Computed values

RbAl₂SbTe₂ (No. 115) by optB86b-vdW → net magnetic moment 0.00 μB/atom
CsNi₃FeO₈ (No. 166) by r2SCAN+U → density 4.03 g/cm³, energy above competing phases 70 meV/atom
CsBO₂ (cesium metaborate) (No. 167) by r2SCAN+rVV10 → bulk modulus 31 GPa
InCrNbO7 (P3) by r2SCAN meta-GGA → electronic permittivity by r2SCAN 4.56
CsZr₃CoP₂S₂ (No. 166) by r2SCAN meta-GGA → net magnetic moment 0.00 μB/atom
GdGaAl22Ge6O48 (P1) by r2SCAN meta-GGA → bulk modulus 190 GPa
(100) ZrRu₃C surface (No. 221) by r2SCAN meta-GGA → adsorption energy of whole N2 in r2SCAN -2.13 eV
(001) MgInAs surface (No. 11) by r2SCAN meta-GGA → surface energy 0.41 J/m2
(001) AcNiGe surface (No. 129), spin polarisation off by DFT (PBEsol) → work function 2.35 eV
sulvanite-type Cu3TaS4 (P-43m) by r2SCAN meta-GGA → net magnetic moment 0.00 μB/atom
Hf2TiNb4C5 (P3m1) by r2SCAN meta-GGA → volume 12.9 Å³/atom
BiSbO2S (P21/m) by evGW0 from r2SCAN → least direct gap by evGW0 2.46 eV